Simulation summary

[LAK on r2SCAN geometries] amorphous InZnO_x (In/Zn = 2/1), O atom (neighbours In at 2.08 Å (which has 3 O), In at 2.12 Å (5 O), In at 2.29 Å (6 O); 2.53 Å from the defect) at an O vacancy (charge +1; the missing O was bonded to 4 In; nearest metals In at 1.7 Å, In at 2.4 Å, In at 2.5 Å, In at 2.8 Å and Zn at 3.6 Å) (remark: not checked against measurements; a learned potential made the glass; it may ionize in a larger cell; this form is never the stable one in HSE06): oxygen-17 isotropic hyperfine coupling (HFC) = -31.2 MHz, ¹⁷O HFC tensor principal value of least magnitude = -19.6 MHz, oxygen-17 principal hyperfine parameter A of intermediate magnitude = -20.2 MHz, oxygen-17 principal hyperfine parameter A of largest magnitude = -54.0 MHz
[r2SCAN+rVV10] bare W(110), (dimethylamino)dimethyl(3,3,3-trifluoropropyl)silane adsorbed, 1.13 nm² cell: energy of molecular adsorption, with negative values meaning bound = -1.53 eV
[ωB97M-V/C-PCM//B3LYP-D4] reaction of SiF(SiH₃)₃ with H₂O₂ in water to give HF and Si(OOH)(SiH₃)₃, 1 M in pure H2O, no dissociation, no explicit solvent waters (remark: checked against only a few measurements): change in Gibbs energy on reaction at 25 °C = 42.1 kJ/mol
[LAK on r2SCAN geometries] a-InGaZnO₄ model prepared by cooling at 3 K/ps, Zn atom (bonded to 4 O; 3.99 Å from the defect) at an O vacancy (charge +2; the missing O was bonded to 2 In and 2 Ga; nearest metals Ga at 2.0 Å, Ga at 2.3 Å, In at 2.5 Å, In at 2.5 Å and Ga at 3.0 Å) (remark: such values missed their lab check; a learned potential made the glass): C_Q(⁶⁷Zn) = -15.2 MHz